Computed values

At the r2SCAN level, hexagonal Au-Ga-Bi compound Au9Ga2Bi (space group P6/mmm) shows a states at the Fermi level per eV per atom of its element (Au 5d) of 0.069, a states at the Fermi level per eV per atom of its element (Ga 4s) of 0.11, a states at the Fermi level per eV per atom of its element (Ga 4p) of 0.32, a states at the Fermi level per eV per atom of its element (Bi 6s) of 0.021 and a states at the Fermi level per eV per atom of its element (Bi 6p) of 0.47.